Rb₃TlCl₄ (I4/mmm) ((100) in-plane biaxial strain of -1.5%) was studied in r²SCAN+SOC, where its calculated VBM–CBM gap equals 3.55 eV.
In2Ga2AsSb3 (Pmm2) (+2% biaxial strain in the (100) plane) was studied in HSE06 hybrid DFT, where its calculated VBM–CBM gap equals 0.00 eV.
LaAuZn2Ga (I4mm) was studied in r²SCAN+rVV10+SOC, where its electronic DOS in a window of about ±0.2 eV centered on the Fermi energy equals 0.444 states/eV per atom.
Within rSCAN, La₂Co₃Ge (R-3m) (remark: doubtful: it includes the strain energy of another functional's geometry) is found to have a formation energy of -0.12 eV per atom.